Computed values

When CaMgSn₂O₆ (space group Pmn2₁, orthorhombic) is calculated with rigid-ion Morse (force field), the modulus of rigidity (Hill average) is 92.26 GPa, the Hill Young's modulus EH is 232.3 GPa, the Hill-averaged Poisson ratio is 0.259, the isotropic aggregate VP is 7.096 km/s, the S-wave velocity of the polycrystalline material is 4.046 km/s and the Debye temperature from elastic constants is 589.4 K.